* SbTeAt [P3m1, trigonal]: r2SCAN+rVV10 shortest Sb–Te distance 2.98 angstrom, shortest Sb–At distance 3.28 angstrom